r2SCAN+U+rVV10 predicts that rhombohedral Ra<sub>3</sub>Cr<sub>2</sub>WO<sub>9</sub> (R-3m, no. 166) has a calculated min. direct gap of 2.22 eV.

r2SCAN+rVV10 gives cubic strontium (Fm-3m, no. 225) (nonmagnetic calculation) an E<sub>form</sub> of 0.01 eV per atom.

the Wannier-Mott model (on r2SCAN's masses and permittivity) gives monoclinic ordered Sn<sub>0.5</sub>Ge<sub>0.5</sub>S (Cm, no. 8) a Wannier–Mott exciton Rydberg energy Ry* of 0.026 eV and a Wannier exciton Bohr radius a<sub>X</sub> of 25.2 Å.

HSE06 predicts that monoclinic RbBiP<sub>2</sub>S<sub>6</sub> (P2<sub>1</sub>, no. 4) has a calculated min. direct gap of 3.21 eV.

r2SCAN gives orthorhombic GdReOs (Cmcm, no. 63) an E<sub>form</sub> of -0.22 eV per atom.

HSEsol gives monoclinic AgCd<sub>2</sub>InS<sub>4</sub> (Cm, no. 8) an E<sub>form</sub> of -0.63 eV per atom.

r2SCAN+rVV10 gives monoclinic NaMn<sub>2</sub>AlO<sub>6</sub> (C2/m, no. 12) a bulk modulus B<sub>0</sub> of 81 GPa.

r2SCAN predicts that tetragonal Hf<sub>2</sub>OsB<sub>2</sub> (P4/mbm, no. 127) has a V/N of 12.8 A^3/atom.

r2SCAN gives orthorhombic Na<sub>2</sub>CdCl<sub>4</sub> (Imma, no. 74) an E<sub>form</sub> of -1.77 eV per atom.

r2SCAN predicts that Sr2SnO4 (P42/ncm) has a magnetic moment of 0.00 Bohr magnetons per atom.

r2SCAN gives rhombohedral AgFe(CO<sub>3</sub>)<sub>2</sub> (R-3, no. 148) a highest magnetic moment on any atom of 3.93 Bohr magnetons, a saturation magnetization of 0.00 T and a magnetic energy difference ΔE = E<sub>other</sub> − E<sub>FM</sub> (lowest-energy other order) of -29 meV per magnetic atom.

r2SCAN+rVV10 predicts that RbPdAuCl4 (P-1) has a mass per unit volume of 4.70 g/cm^3, a signed distance to the hull of all other phases (positive above) of 60 meV/atom, an atomisation energy per atom of 3.10 eV per atom and an electronic DOS g(E<sub>F</sub>) of 0.07 per eV per atom.